First-principles data

HSE run on monoclinic ZrO2 (P21/c), Mg on Zr's site next to Y on Zr's site, in its lowest form at each charge (remark: the pair may not be bound; not checked against measurements) finished: change in charged-state formation energy at EF = VBM, q = -3, hydrostatic ΔV/V = -1.5% = 175 meV, change in charged-state formation energy at EF = VBM, q = -3, hydrostatic ΔV/V = +1.5% = -135 meV, strain-induced shift in formation energy under -2% in-plane biaxial strain on (001), q = -3, EF = E_VBM = 550 meV, strain-induced shift in formation energy under +2% in-plane biaxial strain on (001), q = -3, EF = E_VBM = -422 meV, strain-induced shift in formation energy for charge state q = -3 with EF at the valence band maximum, uniaxial stress along [100], ε = -1% = 157 meV, strain-induced shift in formation energy for charge state q = -3 with EF at the valence band maximum, uniaxial stress along [100], ε = +1% = -154 meV
RPBE//rev-vdW-DF2 run on elementary step SiH2OCH(CH3)2* → CH3CH(CH3)O* + SiH2* over Si/Ti-terminated C54-TiSi2(131) with lattice axes ordered a < b < c finished: reaction barrier measured from the adsorbed reactant = 0.19 eV
optB86b-vdW on r²SCAN geometries run on TaB2 (P6/mmm, No. 191), Re diffusion via vacancies, on Ta's site, paired with a vacancy of Ta (remark: the same calculation in r2SCAN missed its lab check) finished: Q at fixed vacancy concentration = 4.82 eV
ωB97M-V/SMD//B3LYP-D4 run on the aqueous cleavage of the Si-O bond of Si(CH2CH2CF3)(OH)2-OSiH3 (a cluster model of a low-k film or a silane's monolayer) by water, 3 further explicit waters, in pure water, associative path (remark: this method missed its lab check) finished: Gibbs free energy of association of the separated reactants into the reactant complex at 25 °C = 11.0 kJ mol⁻¹, ΔG(INT) vs. separated reactants (adduct, 25 °C) = 103.9 kJ mol⁻¹, Gibbs energy ΔG of the post-reactive complex relative to the reactants at infinite separation (25 °C) = 27.8 kJ mol⁻¹
rev-vdW-DF2 with HSE06 band edges run on zinc-blende ZnSe (F-43m), Ir on Zn's site, with the pure elements as reservoirs (remark: not checked against measurements) finished: formation energy for EF in the middle of the band gap = 3.78 eV, energetically most favorable charge state, Fermi level halfway between VBM and CBM = 0.00 e
B3LYP-D4/C-PCM run on second transition state in the aqueous cleavage of the Si-C bond of Si(OH)3-CF3 (a cluster model of a low-k film, as made or after a plasma) by HF2⁻, 3 further explicit waters, etchant at 1 mol/L, associative path; at this point: Si-C breaks and H transfer finished: d(Si–C) for the bond to the leaving group = 2.860 angstrom, imaginary frequency (absolute value) = 149 cm⁻¹
LAK on r²SCAN geometries run on indium zinc oxide (amorphous, 1 In per 5 Zn), H atom (neighbours Zn at 1.71 Å (which has 3 O), Zn at 1.73 Å (4 O); nearest O at 2.61 and 2.62 Å) at an O vacancy with one H 2.1 Å away (charge 0; as H on metal; the missing O was bonded to 4 Zn; the metals nearest to the vacant site are Zn at 1.9 Å, Zn at 2.0 Å, Zn at 2.1 Å, Zn at 2.4 Å and Zn at 2.7 Å) (remark: a learned potential made the glass; it may ionize in a larger cell; this form is never the stable one in HSE06) finished: Ns↑ − Ns↓ in the atom's PAW sphere = 0.012 electrons
HSE run on h-BN (monolayer, free-standing), defect: Y_B (remark: such sites, shapes and spins missed their lab check) finished: net spin magnetic moment (q = -1) = 1 μB, minimum Y–N distance for defect charge -1 = 2.14 angstrom, Bader charge of the Y atom in charge state -1 = 1.28 e
PBEsol ΔSCF on r²SCAN+rVV10 geometries run on a-Si3N4 with 4.3 NH2/nm² and 4.3 NH/nm², C atom (in a molecule with no bond to the surface; bonded to 2 O and C) of intact adsorbed acetic acid, coverage 0.86 per nm² (remark: not checked against measurements; one small patch, and a learned potential made the glass; the surface is metastable, as it has a lower form; less sure, as electrons probably drifted into a level that the hole pulls down) finished: C 1s binding energy shift relative to C bonded to 2 O and C in gas-phase AcOH = -2.38 eV
HSE run on wurtzite GaN (P63mc, No. 186), K at the Ga position, charge -1, spin 1/2, about Cs symmetry, nucleus: Ga with 4 N at 1.93 to 1.96 Å, 1.96 Å from the atom with the most spin finished: nuclear quadrupole coupling constant (NQCC) of gallium-69 = 21.2 MHz, asymmetry parameter η = 0.12, net spin within the atom's Voronoi cell = -0.004 electrons, Ns↑ − Ns↓ in the atom's PAW sphere = -0.005 electrons, p-projected spin magnetization within the atom's PAW sphere = -0.012 electrons, integrated d spin density inside the atomic PAW sphere = 0.009 electrons
r²SCAN+rVV10//rev-vdW-DF2 run on the reaction MoF6* + H* → MoF5* + HF* on Mo/Si-terminated tetragonal MoSi2(110) (remark: this method puts whole depositions too far uphill) finished: reaction energy relative to isolated adsorbed species, without coadsorbate interactions = -0.66 eV
DD-PBE0 on HSE06 geometries run on quartz (SiO2) (P3221, No. 154), S at the O position next to a Si monovacancy, charge +1, spin 1/2, about C1 symmetry (remark: this charge is never the stable one) finished: N↑ − N↓ summed over all O atoms = 0.45 electrons, N↑ − N↓ summed over all S atoms = 0.54 electrons, N↑ − N↓ summed over all Si atoms = 0.01 electrons
RPBE run on P diffusion along the coincidence interface of Ru(0001) with O-terminated α-quartz SiO2(0001), matched at 13:4 surface cells, rotated by 13.9°, SiO2 strained by -0.9% and -0.9% (remark: the same calculation in r2SCAN missed its lab check; an idealized interface) finished: P_Ru–V_Ru pair migration barrier along [2-1-10] = 2.33 eV, P_Ru–V_Ru pair migration barrier along [01-10] = 2.33 eV, Em(P_i) along [2-1-10], interstitial or interstitialcy = 2.61 eV, Em(P_i) along [01-10], interstitial or interstitialcy = 2.61 eV
DD-r²SCAN run on anatase TiO2, Co at the Ti position, net spin 2 μB at charge +1 and 1 μB at charge 0 (remark: the same atoms are lower as another defect; a lower electronic state was found; the carrier changes its orbital on the way; such barriers missed their lab check, and real ones can be far lower) finished: ΔEb for e⁻ capture (Marcus), initial charge state +1 = 0.71 eV
r²SCAN run on indium zinc oxide (amorphous, 2 In per 1 Zn), O atom (bonded to 2 In and 2 Zn; 3.16 Å from the defect) at an O vacancy holding two H (charge +2; as one H on metal and a hydroxyl; the missing O was bonded to 4 In; nearest metals In at 1.9 Å, In at 2.0 Å, In at 2.4 Å, In at 2.6 Å and In at 3.3 Å) (remark: not checked against measurements; a learned potential made the glass; includes a lasting rearrangement of the glass; without the cell's charged background, about 0.2 eV higher per unit of positive charge; with the core hole its sign may differ) finished: O 1s XPS binding energy shift (initial-state approximation) referenced to the mean of all O sites in the defect-free film = -0.08 eV, initial-state chemical shift of the O 1s XPS binding energy from the same atom's defect-free value = 0.28 eV
BEEF-vdW on rev-vdW-DF2 geometries run on bare Ta(110) substrate, ordered monolayer of the thiol C12H23F3S (R-SH → RS* + ½ H2, R = 12,12,12-trifluorododecyl), 3.26 molecules per nm², 1 per cell (remark: this kind of calculation missed its lab check; such changes were mostly too negative) finished: change in work function after coating (Δφ) = -1.24 eV
r²SCAN run on NbB2 (P6/mmm), Pd on Nb's site finished: partial charge on palladium from Bader analysis = -0.04 e, local magnetic moment on Pd = 0 μB, Ω_rel = 2.2 Å3, nearest Pd–B separation = 2.22 angstrom, nearest Pd–Nb separation = 2.70 angstrom
HSE run on α-Al2O3 (R-3c), Mg on Al's site next to Mg on Al's site, charge 0, spin 1, about Ci symmetry, nucleus: O with 2 Al at 1.84 to 1.96 Å and 2 Mg at 2.01 to 2.25 Å, with the most spin, mean of 2 alike finished: smallest-magnitude principal value of the ¹⁷O hyperfine tensor = 34.6 MHz, intermediate-magnitude principal value of the ¹⁷O hyperfine tensor = 34.9 MHz, largest-magnitude principal value of the ¹⁷O hyperfine tensor = -134 MHz, core spin-polarisation contribution to A_iso(¹⁷O) = 47.1 MHz
ωB97M-V/SMD//B3LYP-D4 run on Si-O bond breaking in Si(OH)3-OSi(CH3)3 by water attack in aqueous solution, as a cluster model of a silylated oxide or low-k film, 3 further explicit waters, in pure water, associative path (remark: this method missed its lab check; the change with temperature is unreliable) finished: overall free-energy barrier ΔG‡ (80 °C, largest climb from the reactants or any earlier minimum) = 110.3 kJ mol⁻¹, log10 of the Eyring rate constant per bond (s⁻¹) in pure water at 80 °C = -3.5, overall free-energy barrier ΔG‡ (160 °C, largest climb from the reactants or any earlier minimum) = 127.0 kJ mol⁻¹, log10 of the Eyring rate constant per bond (s⁻¹) in pure water at 160 °C = -2.4
GGA-PBEsol run on diamond (C), Cu interstitial, charge -2, 1 unpaired electron (remark: from a small supercell, whose images affect the defect strongly) finished: interatomic distance r(Cu–C) to the 5th closest C atom = 2.02 angstrom, bond-stretching force constant k between Cu and its 5th closest C atom = 3.9 eV/Å²
HSE run on H_i in the interfacial region of Al2O3 on Si(001), 0.1 Å into the Si from interface 1, the upper (001) face of Si against Al2O3, bonded to 1 O at charge +1, bonded to 1 Si at charge -1 (remark: one site in one model; this method missed its lab check) finished: defect level (0/-1) above EV of a-Al2O3 = 2.82 eV, E_CBM(a-Al2O3) − ε(0/-1) = 2.62 eV
HSE06 on r²SCAN geometries run on an extra Ti atom in amorphous Si4O5N2, charge +1, Fermi level at mid-gap, mean over cells' lowest sites (remark: not checked against measurements; a learned potential made the glass) finished: solution energy (atomic Ti reference) = -3.92 eV
LAK on r²SCAN geometries run on cadmium-doped cubic BN (space group F-43m), 1.56% B-site substitution, 1.3×10²¹ cm⁻³, periodic array of neutral dopants, at the undoped r2SCAN lattice, no spin-orbit coupling (remark: not checked against measurements; the valence band edge is ill-defined) finished: calculated mean height above the valence band edge of the majority-spin impurity band in the forbidden gap = 0.47 eV, calculated energy of the in-gap impurity band bottom in the majority-spin channel with respect to the valence band edge = 0.38 eV, calculated majority-spin in-gap impurity band maximum above the valence band edge = 0.58 eV, fractional occupation of the majority-spin impurity band in the band gap = 100 %, Cd character of the majority-spin in-gap impurity band = 19 %, weight of the majority-spin in-gap impurity band on the neighbors of Cd = 41 %
RPBE on rescaled rev-vdW-DF2 geometries run on Pd_Si defect 3.3 Å beneath the Ni/Si-terminated (010) surface of NiSi, axes b < a < c (remark: the same calculation in rev-vdW-DF2 missed its lab check on pure metals) finished: Pd-for-Si substitution energy vs. solid palladium and silicon = 0.84 eV, ΔE_seg (this site minus the equivalent site at 5.0 Å depth) = -0.52 eV
harmonic transition-state theory on RPBE//rev-vdW-DF2 run on elementary step CH3CH(CH3)OH* → CH3CH(CH3)O* + H* on CH2CHCHCH2-covered Ru(0001) with 2.0 preadsorbed CH2CHCHCH2 per nm², 1.02 nm² cell (remark: may be too fast, as any rise to the separated fragments isn't counted; the reactant is unbound in this method, so this means little) finished: log10 of the forward rate constant in s⁻¹ at 200 °C = 7.4, log10 of the forward rate constant in s⁻¹ at 300 °C = 8.4, log10 of the forward rate constant in s⁻¹ at 400 °C = 9.1
HSE06 on r²SCAN+rVV10 geometries run on polar orthorhombic (Pca21) Hf0.5Zr0.5O2 with Sn on 6.25% of the cation sites, (001) film at 0% biaxial strain, one quasi-random Hf15Zr15Sn2O64 cell, uniform polarization reversal with oxygen crossing the cation planes, through Pbcm finished: calculated VBM–CBM gap (at the transition state) = 5.4 eV
LDA on PBEsol geometries run on W (Im-3m, No. 229), randomly placed Ru atoms on W sites, 3.0 per 100 lattice sites finished: g(EF), electronic density of states per atom at the Fermi level = 0.60 states/(eV atom)
HSE run on interstitial O near the interface of amorphous Al2O3 on bixbyite In2O3(001), 2.7 Å into the amorphous Al2O3 from interface 2, bonded to 1 Al + 1 In + 1 O at charge +2, bonded to 3 Al at charge -2 (remark: one site in one model; a metastable level; not converged with the cell's size; its depth differs with its charge; this method missed its lab check; includes rebonding) finished: ΔQ = (Σ mi ΔR_i²)^½ between charge states +2 and +1 = 5.5 amu^½ Å
rev-vdW-DF2 run on NO on Cl-precovered Mo(110) (8.9 Cl/nm²), 1.12 nm² cell finished: q_Bader(ads) = -1.33 e, work function shift upon adsorption = 0.07 eV, ω_max of the adsorbate (harmonic) = 817 cm⁻¹
r²SCAN run on interstitial H at the (-111) twin boundary in monoclinic HfO2, most stable site, charge -1, one solute atom per 1.32 nm² (remark: no finite-size charge correction; the two grains differ in potential) finished: solute-to-nearest-Hf distance for the H solute = 2.05 angstrom, solute-to-nearest-O distance for the H solute = 2.30 angstrom, Bader charge of the H solute = -0.59 e, V_Voronoi of the H solute = 10.4 Å3
LAK on r²SCAN geometries run on gallium zinc oxide (amorphous, 2 Ga per 1 Zn), O atom (bonded to 2 Ga and 1 Zn; 3.64 Å from the defect) at an O vacancy (charge +2; the missing O was bonded to 2 Ga and 1 Zn; nearest metals Ga at 2.0 Å, Ga at 2.4 Å, Zn at 2.9 Å, Ga at 3.0 Å and Zn at 3.7 Å) (remark: such values missed their lab check; a learned potential made the glass; includes a lasting rearrangement of the glass) finished: nuclear quadrupole coupling constant C_Q of ¹⁷O = 3.02 MHz
LAK on r²SCAN geometries run on a-InGaZnO (In:Ga:Zn = 3:1:1), Ga atom (bonded to 4 O; 3.69 Å from the defect) at an O vacancy (charge 0; the missing O was bonded to 3 In; nearest metals In at 1.7 Å, In at 1.9 Å, In at 2.0 Å, In at 3.6 Å and Zn at 3.7 Å) (remark: such values missed their lab check; a learned potential made the glass; the sign means little, as η is near 1) finished: ⁷¹Ga C_Q = 22.8 MHz